- monoclinic AuBa3O [C2/m, No. 12]: r2SCAN+rVV10 Fermi-level DOS including spin-orbit effects 0.72 per eV per atom
- CuAu5Ga2 [Pbam]: DFT-r2SCAN Fermi-level DOS including spin-orbit effects 0.26 per eV per atom
- cubic Ir6Y2B [Fm-3m, No. 225]: DFT-r2SCAN Fermi-level DOS including spin-orbit effects 0.44 per eV per atom, binding energy per atom relative to free atoms (SOC included) 6.53 eV atom⁻¹
- monoclinic In2Au3Pt [C2/m, No. 12]: DFT-r2SCAN Fermi-level DOS including spin-orbit effects 0.32 per eV per atom
- rhombohedral Ag8CaTe6 [R-3, No. 148]: r2SCAN+rVV10 Fermi-level DOS including spin-orbit effects 0.47 per eV per atom
- tetragonal Sn2GaMg9 [P4/mmm, No. 123]: DFT-r2SCAN Fermi-level DOS including spin-orbit effects 0.32 per eV per atom
- monoclinic AuRuSb6 [C2/m, No. 12]: r2SCAN+rVV10 Fermi-level DOS including spin-orbit effects 0.45 per eV per atom
- tetragonal AgPt6Rh [P4/mmm, No. 123]: DFT-r2SCAN Fermi-level DOS including spin-orbit effects 0.99 per eV per atom
- tetragonal Au2Cu2ZrMg2Sc [P-4m2, No. 115]: DFT-r2SCAN Fermi-level DOS including spin-orbit effects 0.59 per eV per atom
- tetragonal AuZrSc2N [P4/mmm, No. 123]: DFT-r2SCAN Fermi-level DOS including spin-orbit effects 0.56 per eV per atom
- hexagonal IrSrGe [P-6m2, No. 187]: DFT-r2SCAN Fermi-level DOS including spin-orbit effects 0.67 per eV per atom
- tetragonal CuPtBaSb2 [P4/nmm, No. 129]: DFT-r2SCAN Fermi-level DOS including spin-orbit effects 0.30 per eV per atom
- orthorhombic AlPd8Sb2 [Immm, No. 71]: DFT-r2SCAN Fermi-level DOS including spin-orbit effects 0.31 per eV per atom
- monoclinic Cr2YbK2CsO8 [Cm, No. 8]: r2SCAN+U Fermi-level DOS including spin-orbit effects 0.28 per eV per atom
- monoclinic Rh3Hf2 [C2/m, No. 12]: DFT-r2SCAN Fermi-level DOS including spin-orbit effects 0.35 per eV per atom, binding energy per atom relative to free atoms (SOC included) 6.51 eV atom⁻¹
- monoclinic Au4Ba3Sb2 [C2/m, No. 12]: r2SCAN+rVV10 Fermi-level DOS including spin-orbit effects 0.26 per eV per atom